| formula | space group | system | method | remark | result |
|---|---|---|---|---|---|
| TaHf₂S₅Te | Cm | atomically thin sheet, 2 layers thick | r2SCAN+D3(BJ)+SOC | - | density of states N(E) averaged over approximately E_F ± 0.2 eV 0.336 states/eV per atom |
| (001)-oriented CuPd₂Zr surface | Pmmn | 9.7 Å thick film | PBEsol | - | density of states N(E) averaged over approximately E_F ± 0.2 eV 0.566 states/eV per atom |
| VCoNi2Si5 | Imm2 | (100) surface, 3.8 Å film | LDA | - | density of states N(E) averaged over approximately E_F ± 0.2 eV 0.601 states/eV per atom |
| (010)-oriented AgFeY₃ surface | P2₁/m | 5.7 Å thick film | PBEsol | - | density of states N(E) averaged over approximately E_F ± 0.2 eV 0.929 states/eV per atom |
| Al | - | (0001)-oriented film, thickness ≈ 14 Å, Ti substituted for the outermost Al | r2SCAN | - | density of states N(E) averaged over approximately E_F ± 0.2 eV 0.731 states/eV per atom; spin polarisation of the electronic states near the Fermi level 5.89 %; maximum spin magnetic moment on a single atom 1.047 Bohr magnetons |
| (010)-oriented Mo₆W₃V₂Nb surface | Cmmm | 4.7 Å thick film | HSE06 | - | density of states N(E) averaged over approximately E_F ± 0.2 eV 0.943 states/eV per atom |
| (112̄0)-oriented YCaTeSe surface | R3m | 6.3 Å thick film | r2SCAN | - | density of states N(E) averaged over approximately E_F ± 0.2 eV 0.464 states/eV per atom |
| (010)-oriented Cu₂AgCa₂ surface | C2/c | 5.6 Å thick film | r2SCAN | doubtful | density of states N(E) averaged over approximately E_F ± 0.2 eV 0.452 states/eV per atom |
| Hf2ZrCN2 | Immm | - | PBEsol | - | density of states N(E) averaged over approximately E_F ± 0.2 eV 0.270 states/eV per atom; VRH shear modulus G 183.5 GPa; VRH Young's modulus 448.1 GPa; isotropic Poisson ratio (VRH) 0.221; longitudinal sound velocity v_l (polycrystalline) 6.698 km/s; isotropic aggregate V_S 4.009 km/s |
| (112̄0)-oriented SnInAg surface | R3m | 8.4 Å thick film | HSE06 | - | density of states N(E) averaged over approximately E_F ± 0.2 eV 0.309 states/eV per atom |
| AgIrMoW | - | (001)-oriented film, about 10 Å thick, orientation given in the ordered crystal's axes, with niobium in place of the outermost molybdenum | HSE06 | - | density of states N(E) averaged over approximately E_F ± 0.2 eV 0.484 states/eV per atom |
| SnAu₂Ba₂ | Immm | - | vdW-DF3-opt2 | - | density of states N(E) averaged over approximately E_F ± 0.2 eV 0.347 states/eV per atom |
| (001)-oriented PdScY surface | Pnma | 12.5 Å thick film | HSE06 | - | density of states N(E) averaged over approximately E_F ± 0.2 eV 0.907 states/eV per atom |
| CrRuIrGa | - | (110) film, about 10 Å thick, with Mo for the outermost Cr | v2-sregTM | - | density of states N(E) averaged over approximately E_F ± 0.2 eV 0.477 states/eV per atom; spin polarisation of the electronic states near the Fermi level 17.02 %; maximum spin magnetic moment on a single atom 2.118 Bohr magnetons |
| TiPt4 | Imma | (100) surface, 7.9 Å film | vdW-DF-cx | - | density of states N(E) averaged over approximately E_F ± 0.2 eV 0.768 states/eV per atom |
| (101̄0)-oriented AmCl₃ surface | P6₃/m | 12.7 Å thick film | PBEsol | doubtful | density of states N(E) averaged over approximately E_F ± 0.2 eV 1.963 states/eV per atom; spin polarisation of the electronic states near the Fermi level 100 % |
| Al₄NiYGe₂ | R3̄m | - | r2SCAN | - | density of states N(E) averaged over approximately E_F ± 0.2 eV 0.167 states/eV per atom |
| Rh₅Hf₄Sc | P4/mmm | - | LDA | - | density of states N(E) averaged over approximately E_F ± 0.2 eV 0.873 states/eV per atom |
| ScZrZn2 | P4/mmm | (110) surface, 6.9 Å film | BLYP | - | density of states N(E) averaged over approximately E_F ± 0.2 eV 1.215 states/eV per atom |
| (001)-oriented Ru₂GdB₂ surface | Fddd | 4.9 Å thick film | PBEsol | - | density of states N(E) averaged over approximately E_F ± 0.2 eV 0.489 states/eV per atom; spin polarisation of the electronic states near the Fermi level 1.80 %; maximum spin magnetic moment on a single atom 6.918 Bohr magnetons |
| FeZn2 | I41/amd | (001) surface, 16.3 Å film | PBEsol | - | density of states N(E) averaged over approximately E_F ± 0.2 eV 0.607 states/eV per atom; spin polarisation of the electronic states near the Fermi level -48.26 %; maximum spin magnetic moment on a single atom 2.314 Bohr magnetons |
| (001)-oriented Au₄La surface | I4/mmm | 7.2 Å thick film | HSE06 | - | density of states N(E) averaged over approximately E_F ± 0.2 eV 0.350 states/eV per atom |
| (101̄0)-oriented InCuY surface | P6̄2m | 12.9 Å thick film | LDA | - | density of states N(E) averaged over approximately E_F ± 0.2 eV 0.721 states/eV per atom |
| RhKF₆ | - | (112̄0)-oriented film, slab thickness of about 8 Å | PBEsol | - | density of states N(E) averaged over approximately E_F ± 0.2 eV 0.928 states/eV per atom; spin polarisation of the electronic states near the Fermi level -100 %; maximum spin magnetic moment on a single atom 1.025 Bohr magnetons |